Simulation summary

| formula | symmetry | system | method | remark | result |
|---|---|---|---|---|---|
| P63mc ZnO containing 2.6×10²¹ cm⁻³ of I_O substitutional defects (6.25% of O sites) | - | periodic array of neutral dopants, at the undoped r2SCAN lattice, no spin-orbit coupling | HSE06 on r2SCAN geometries | not checked against measurements | number of delocalised electrons contributed per dopant 1; theoretical forbidden energy gap of the dopant-free host 2.514 eV |
| amorphous oxide of In and Ga in the atomic ratio 1:5 | - | In atom (bonded to 6 O; to 5 O without the defect; 4.00 Å from the defect) at an O vacancy holding one H (charge +1; as H on metal; the missing O was bonded to 3 Ga; nearest metals Ga at 2.0 Å, Ga at 2.2 Å, Ga at 2.7 Å, Ga at 3.0 Å and Ga at 3.3 Å) | LAK on r2SCAN geometries | such values missed their lab check, which had only other elements; a learned potential made the glass; includes a lasting rearrangement of the glass | QCC C_Q for In-115 211 MHz |
| bare amorphous InGaZnO4 | - | surface O atom (bonded to 2 Zn, and to Cl of the adsorbate; 0.9 Å below the adsorbate-free surface's top heavy atom) beside reacted Cl2 (split into Cl (on Zn) and Cl (on O and Zn)), coverage 0.86 per nm² | HSE06 ΔSCF on r2SCAN+rVV10 geometries | its lab check passed, but had no case like this; one small patch, and a learned potential made the glass; other products may be lower; less sure, as electrons probably drifted into a level that the hole pulls down | O 1s core-level binding energy (CLBE, from the surface's pre-adsorption vacuum level, aligned to one measured peak) 538.66 eV; ΔBE(O 1s) vs. the substrate peak 2.61 eV |
| cubic Y2O3 | Ia-3 | interstitial O, charge +2 | r²SCAN | - | average Bader charge of 2 Y atoms 3.6 Å from the defect center 2.20 e; net Bader charge of one yttrium atom located 3.8 Å from the centre of the defect 2.19 e; net Bader charge of one oxygen atom located 3.8 Å from the centre of the defect -1.46 e |
| 4H-silicon carbide | P63mc | Pd_Si, on the hexagonal site of Si, net spin 3 μB at charge -1 and 2 μB at charge -2 | HISS + one-dimensional multiphonon theory with HSE06 coupling | from an extrapolated curve; such values missed their lab check badly, and real capture can be far faster | direct nonradiative multiphonon electron capture cross section at room temperature, initial charge state -1 1.4e-18 cm² |
| Mo(110) (clean surface) | - | reaction MoO2Cl2 → MoOCl2* + O* at a full inhibitor layer of butylamine (bound by BuNH2 → C4H10N* + ½ H2; 5.9 per nm²), less one molecule per cell,, 1.54 nm² cell, gas at 10 Pa | transition-state theory on optB88-vdW//r2SCAN+rVV10 | not checked against measurements; from a constrained structure, not a true saddle; the adsorbed precursor is ionized, so this holds only at about one per cell; the top may be a constrained point on the way into the layer; with estimated vibrations | kB T² d ln k/dT for the reaction from the adsorbed state at 400 °C 0.28 eV; lg(k/s⁻¹) for the reaction starting from the adsorbed state, 400 °C 10.1 |
| gaseous Rh(CO)(PH3) | - | name: carbonyl(phosphine)rhodium | binary-encounter-Bethe (BEB) theory on Hartree-Fock orbitals with an ωB97M-V threshold | not checked against measurements; Hartree-Fock's electronic state may differ from DFT's | peak total electron-impact ionisation cross-section 13.1 Å²; electron impact energy at maximum σ_ion 76 eV |
| lone platinum atom on a free-standing one-layer 1T-PtSe2 membrane with one missing Se atom in the top face | - | where it lands from above | r2SCAN+rVV10 | this method missed its lab check | Δz from the sheet mid-plane (positive upward) 1.37 Å |